We ran LDA on Ag2CuSn (Pmn21) (at 15 GPa) and found that its density of states within about 0.2 eV of the Fermi level is 0.228 states/eV per atom. When Ba2Hf7O16 (R-3) is calculated with HSE06@PBE, the calculated smallest direct gap is 6.102 eV. We ran PBE on ordered PbS0.75Te0.25 (Cc) (P1 order with 42% unlike pairs) and found that its density is 7.537 g/cm³, its mean distance to the nearest neighbour is 3.021 Å, its lattice constant a is 15.04 Å, its lattice constant b is 8.679 Å, its lattice constant c is 7.537 Å and its β of the conventional cell is 109.4 °. We ran optB88-vdW on VReS4 (P-3m1) (+1.5% biaxial strain in the (0001) plane, other dimensions held) and found that its net moment is 0.11 μB/atom. When La2ScFeO6 (R-3) is calculated with r2SCAN, the largest spin moment on one atom is 0.932 μB. We ran r2SCAN on a 2D sheet of diarsenic triselenide (+2.4% uniaxial strain in its plane, at right angles to a shortest lattice vector, other dimensions held) and found that its electron affinity is 4.56 eV. We ran LDA on GeSc2Se2Te2 (I-4m2) and found that its energy of formation is -0.97 eV/atom. When MgCdZnS3 (P3m1) (+1.2% biaxial strain in the (0001) plane) is calculated with r²SCAN+D3(BJ), the hole mass (harmonic mean over directions) is 0.566 m_e.